First-principles data

Compound  System  Functional  Remark  Result
reaction Al(CH3)2Cl* → Al(CH3)Cl* + CH3* on Al-terminated θ-CuAl2(001) precovered with 2.2 Me-amd per nm²  1.83 nm² cell, Me-amd: N,N'-dimethylacetamidinate  rev-vdW-DF2  this method missed its lab check on clean surfaces' barriers; the layer rearranges into a lower form than its reference; the layer has a lower arrangement that the search missed; the barrier may be too high, as the path starts above the reactants' lowest state; counts from the reactant's rearranged layer; the top may be too high, as its layer is in a higher form than the reactant's  E_TS − E_IS, with the adsorbed reactant as initial state 1.03 eV
loss of one H atom from adsorbed Ir(CH2CHCH2)3 to the Ir(111) surface, leaving Ir(CH2CHCH2)2(CH2CHCH)* and H*  -  rev-vdW-DF2  this method missed its lab check  E_TS − E_IS, with the adsorbed reactant as initial state 0.21 eV; transition-state energy referenced to the vapour-phase reactant -1.14 eV
reaction cyclo[CH2CH2CHCHCH2CHCHCH]* → cyclo[CH2CH2CHCHCHCHCHCH]* + H* on Al/Cu-terminated η2-CuAl(001) (axes b < c < a)  -  RPBE//rev-vdW-DF2  -  E_TS − E_IS, with the adsorbed reactant as initial state 0.89 eV
decomposition of adsorbed Mo(C6H6)2 to adsorbed Mo(C6H6) and adsorbed C6H6 on the Mo(321) surface  -  rev-vdW-DF2  this method missed its lab check; an adsorbate's ring lies on the surface, and has nearly left its metal; close to its periodic image, so may depend on the cell's size; the barrier may be too low, as DFT didn't follow the whole path; DFT didn't follow the whole path; an earlier saddle may be higher  E_TS − E_IS, with the adsorbed reactant as initial state 0.12 eV